compound, space group, case, functional, remark, result
HfZrO4, Pc, "La-for-Zr substitution, polar orthorhombic phase, Hf and Zr in alternate (001) planes, charge 0, spin 1/2, about C1 symmetry, nucleus: O with 1 Zr at 2.12 Å, 2 Hf at 2.13 to 2.24 Å and 1 La at 2.44 Å, 4.67 Å from the atom with the most spin", r2SCAN on HSE06 geometries, "a lower, rearranged state exists; in a test radical the isotropic part was over 25% off the all-electron value", ¹⁷O isotropic hyperfine coupling constant -4.82 MHz; A_dip(¹⁷O) (A∥ = A_iso + 2A_dip) -3.91 MHz
quartz (SiO2), P3_221, "Fe-for-Si substitution, charge -2, spin 2, about C2 symmetry, nucleus: O with 2 Si at 1.61 to 1.65 Å, 4.35 Å from the atom with the most spin, mean of 2 alike", PBEsol on HSE06 geometries, -, ¹⁷O isotropic hyperfine coupling constant -0.48 MHz; A_dip(¹⁷O) (A∥ = A_iso + 2A_dip) -0.22 MHz; eQV_zz/h at the ¹⁷O nucleus -4.63 MHz; Voronoi spin population of the atom 0.004 electrons
monoclinic HfO2, -, "Hf interstitial, charge +3, spin 1/2, about C1 symmetry, nucleus: O with 3 Hf at 2.00 to 2.08 Å, 3.98 Å from the atom with the most spin", PBEsol on HSE06 geometries, -, ¹⁷O isotropic hyperfine coupling constant -0.53 MHz; A_dip(¹⁷O) (A∥ = A_iso + 2A_dip) -2.83 MHz; eQV_zz/h at the ¹⁷O nucleus -1.06 MHz; Voronoi spin population of the atom 0.021 electrons
beta-Ga2O3, -, "Al-for-Ga substitution next to an O interstitial, charge +1, spin 1/2, on the Ga site with 6 O at a mean 2.00 Å, about C1 symmetry, nucleus: O with 3 Ga at 1.89 to 2.09 Å and 1 Al at 1.96 Å, 2.54 Å from the atom with the most spin", HSE06, -, ¹⁷O isotropic hyperfine coupling constant -2.79 MHz; A_dip(¹⁷O) (A∥ = A_iso + 2A_dip) -2.72 MHz; eQV_zz/h at the ¹⁷O nucleus -2.85 MHz; η_EFG 0.46; Voronoi spin population of the atom 0.013 electrons; p contribution to the site's PAW-sphere spin magnetisation 0.012 electrons
ZnO, -, "N-for-O substitution, charge +1, spin 1, about C1 symmetry, nucleus: O with 4 Zn at 1.92 to 2.00 Å, 3.18 Å from the atom with the most spin", HSE06, this charge is never the stable one, ¹⁷O isotropic hyperfine coupling constant -3.40 MHz; A_dip(¹⁷O) (A∥ = A_iso + 2A_dip) -4.43 MHz; eQV_zz/h at the ¹⁷O nucleus -0.97 MHz; η_EFG 0.61; Voronoi spin population of the atom 0.047 electrons; integrated s spin density inside the atomic PAW sphere 0.001 electrons
anatase TiO2, I41/amd, "Cu on Ti's site, charge +1, spin 2, about Cs symmetry, nucleus: O with 1 Cu at 2.04 Å and 2 Ti at 2.08 to 2.15 Å, 2.04 Å from the atom with the most spin", DD-PBE0 on HSE06 geometries, "a lower, rearranged state exists", ¹⁷O isotropic hyperfine coupling constant -18.6 MHz; A_dip(¹⁷O) (A∥ = A_iso + 2A_dip) -28.6 MHz; eQV_zz/h at the ¹⁷O nucleus -12.2 MHz; Voronoi spin population of the atom 0.965 electrons
α-quartz GeO2, -, "B-for-Ge substitution, charge 0, spin 1/2, about C1 symmetry, nucleus: O with 1 Ge at 1.78 Å, with the most spin", r2SCAN on HSE06 geometries, in a test radical the isotropic part was over 25% off the all-electron value, ¹⁷O isotropic hyperfine coupling constant -93.7 MHz; A_dip(¹⁷O) (A∥ = A_iso + 2A_dip) -136 MHz
InGaZnO4, P2/m, "Co-for-Ga substitution, Ga and Zn ordered in rows, charge +1, spin 3/2, about Cs symmetry, nucleus: O with 1 Co at 1.84 Å, 1 Ga at 1.93 Å and 1 Zn at 2.04 Å, 1.84 Å from the atom with the most spin, mean of 2 alike", PBEsol on HSE06 geometries, the ground state is unsure, ¹⁷O isotropic hyperfine coupling constant -15.1 MHz; A_dip(¹⁷O) (A∥ = A_iso + 2A_dip) -2.62 MHz; eQV_zz/h at the ¹⁷O nucleus 4.43 MHz; Voronoi spin population of the atom 0.243 electrons
sinoite (Si2N2O), -, "O monovacancy next to a Si monovacancy, charge -3, spin 1/2, about C1 symmetry, nucleus: O with 2 Si at 1.63 Å, 3.75 Å from the atom with the most spin", DD-PBE0 on HSE06 geometries, -, ¹⁷O isotropic hyperfine coupling constant -4.22 MHz; A_dip(¹⁷O) (A∥ = A_iso + 2A_dip) -0.33 MHz; eQV_zz/h at the ¹⁷O nucleus -5.53 MHz; Voronoi spin population of the atom 0.002 electrons
α-Al2O3, R-3c, "interstitial O, charge +1, spin 1/2, about C1 symmetry, nucleus: O with 4 Al at 1.88 to 1.94 Å, 2.3 Å from the atom with the most spin", DD-PBE0 on HSE06 geometries, -, ¹⁷O isotropic hyperfine coupling constant -7.56 MHz; A_dip(¹⁷O) (A∥ = A_iso + 2A_dip) -5.93 MHz; eQV_zz/h at the ¹⁷O nucleus -2.75 MHz; Voronoi spin population of the atom 0.029 electrons
bixbyite In2O3, -, "In monovacancy, charge -2, spin 1/2, on the In site with 6 O at a mean 2.19 Å, about C1 symmetry, nucleus: O with 4 In at 2.17 to 2.26 Å, 2.73 Å from the atom with the most spin", PBEsol on HSE06 geometries, this charge is never the stable one, ¹⁷O isotropic hyperfine coupling constant -0.23 MHz; A_dip(¹⁷O) (A∥ = A_iso + 2A_dip) -9.58 MHz; eQV_zz/h at the ¹⁷O nucleus 1.68 MHz; Voronoi spin population of the atom 0.057 electrons
HfSiO4, I4_1/amd, "N-for-O substitution, charge +2, spin 1/2, about C1 symmetry, nucleus: O with 1 Si at 1.60 Å and 2 Hf at 2.14 to 2.33 Å, 2.48 Å from the atom with the most spin", HSE06, "a lower, rearranged state exists", ¹⁷O isotropic hyperfine coupling constant -7.32 MHz; A_dip(¹⁷O) (A∥ = A_iso + 2A_dip) -9.17 MHz; eQV_zz/h at the ¹⁷O nucleus -2.95 MHz; η_EFG 0.77; Voronoi spin population of the atom 0.051 electrons; integrated s spin density inside the atomic PAW sphere 0.001 electrons
rutile SnO2, P42/mnm, "vacancy of Sn next to interstitial H, charge -2, spin 1/2, about C1 symmetry, nucleus: O with 3 Sn at 2.07 to 2.08 Å, 2.65 Å from the atom with the most spin", DD-PBE0 on HSE06 geometries, -, ¹⁷O isotropic hyperfine coupling constant -11.2 MHz; A_dip(¹⁷O) (A∥ = A_iso + 2A_dip) -11.0 MHz; eQV_zz/h at the ¹⁷O nucleus 5.85 MHz; Voronoi spin population of the atom 0.059 electrons
monoclinic ZrO2, P21/c, "La on Zr's site, charge +2, spin 3/2, about C1 symmetry, nucleus: O with 2 Zr at 2.06 to 2.24 Å, 1 O at 2.31 Å and 1 La at 2.37 Å, 6.0 Å from the atom with the most spin, mean of 2 alike", HSE06, "a lower, rearranged state exists", ¹⁷O isotropic hyperfine coupling constant -20.2 MHz; A_dip(¹⁷O) (A∥ = A_iso + 2A_dip) -27.1 MHz; eQV_zz/h at the ¹⁷O nucleus -8.73 MHz; η_EFG 0.17; Voronoi spin population of the atom 0.509 electrons; integrated s spin density inside the atomic PAW sphere 0.011 electrons
A-type La2O3, -, "O monovacancy next to an O monovacancy, charge +1, spin 1/2, on the O site with 6 La at a mean 2.73 Å and the O site with 4 La at a mean 2.39 Å, about Cs symmetry, nucleus: O with 6 La at 2.59 to 2.82 Å, 2.59 Å from the atom with the most spin", r2SCAN on HSE06 geometries, in a test radical the isotropic part was over 25% off the all-electron value, ¹⁷O isotropic hyperfine coupling constant -6.51 MHz; A_dip(¹⁷O) (A∥ = A_iso + 2A_dip) -1.01 MHz
AlN, -, "O-for-N substitution next to an Al monovacancy, charge +1, spin 3/2, about Cs symmetry, nucleus: O with 3 Al at 1.83 to 1.84 Å, part of the defect, 3.49 Å from the atom with the most spin", r2SCAN on HSE06 geometries, a state with opposed spins is lower; the ground state is unsure; in a test radical the isotropic part was over 25% off the all-electron value, ¹⁷O isotropic hyperfine coupling constant -1.28 MHz; A_dip(¹⁷O) (A∥ = A_iso + 2A_dip) -0.91 MHz
MgO, -, "Mg monovacancy next to H in an interstitial position, charge +1, spin 1, about Cs symmetry, nucleus: O with 5 Mg at 2.05 to 2.09 Å, 3.03 Å from the atom with the most spin, mean of 2 alike", HSE06, "HSE06, which gave the structure, may spread the hole too far", ¹⁷O isotropic hyperfine coupling constant -6.10 MHz; A_dip(¹⁷O) (A∥ = A_iso + 2A_dip) -8.66 MHz; eQV_zz/h at the ¹⁷O nucleus -1.60 MHz; η_EFG 0.35; Voronoi spin population of the atom 0.116 electrons; integrated s spin density inside the atomic PAW sphere 0.003 electrons